Simulation summary

Calculations on IrSe2 (iridium diselenide) (space group C2/m) with DFT-r2SCAN yield an imaginary dielectric function ε_2 (interband only) at 3 eV of 18 and an imaginary dielectric function ε_2 (interband only) at 5 eV of 9.7.
With DFT-r2SCAN, we obtain for IrCa2Si (space group Amm2) an imaginary dielectric function ε_2 (interband only) at 0.5 eV of 40, an imaginary dielectric function ε_2 (interband only) at 0.75 eV of 17, an imaginary dielectric function ε_2 (interband only) at 1 eV of 17, an imaginary dielectric function ε_2 (interband only) at 1.25 eV of 15, an imaginary dielectric function ε_2 (interband only) at 1.5 eV of 12 and an imaginary dielectric function ε_2 (interband only) at 2 eV of 17.
With r²SCAN+rVV10, we obtain for Sc2Ba2Sb2P (space group I4/mmm) an imaginary dielectric function ε_2 (interband only) at 3 eV of 12 and an imaginary dielectric function ε_2 (interband only) at 5 eV of 8.5.
With r²SCAN+rVV10, we obtain for GaBaN (space group Pmma) an imaginary dielectric function ε_2 (interband only) at 3 eV of 4.6 and an imaginary dielectric function ε_2 (interband only) at 5 eV of 5.7.